{"compound": "low-density non-crystalline InGaZnO4 (mass density 5.53 g/cm³)", "system": "Ga atom (bonded to 5 O at 1.85 to 2.23 Å), quenched structure 8, no defects", "method": "DFT-r2SCAN", "remark": "such values missed their lab check; a learned potential made the glass", "nuclear quadrupole coupling constant C_Q of ⁷¹Ga [MHz]": -14.7, "EFG asymmetry parameter η": 0.16}